NaAl3 (space group P63/mmc), (11-24) surface
functional: r²SCAN
specific surface energy: 0.65 J/m^2

potassium aluminum telluride (KAlTe2) (space group I4/mcm, #140)
functional: r²SCAN
magnetic moment per atom: 0.00 μB/atom

Sr4As2Te (space group I-42d)
functional: r2SCAN+rVV10
formation enthalpy: -1.58 eV atom⁻¹

erbium copper oxide (ErCuO2) (space group P6_3/mmc, #194)
functional: HSE06
mass density: 7.32 g/cm3
energy above the lowest-energy combination of other phases: -11 meV/atom

indium monotelluride (space group C2/m, #12)
functional: r2SCAN+rVV10
magnetic moment per atom: 0.00 μB/atom

Mg2AsBr (space group I-42d, #122)
functional: r²SCAN
shear modulus: 10 GPa
tensile modulus: 27 GPa

Li7Ho8CuO16 (space group Pm)
functional: r²SCAN
V/N: 12.2 Å³/atom

barium strontium oxide (BaSr5O6) (space group C2/m, #12)
functional: HSE06
computed Eg^dir: 4.44 eV
computed SOC-corrected band gap: 4.41 eV